Calculated properties

bare α-Al2O3(0001), Si atom (bonded to N and 3 C) of intact adsorbed SiMe3(NMe2), coverage 0.73 per nm² | PBEsol ΔSCF on r2SCAN+rVV10 geometries (remark: not checked against measurements) | core-level Si 2p3/2 binding-energy shift (relative to Si bonded to N and 3 C in gaseous SiMe3(NMe2)) 0.32 eV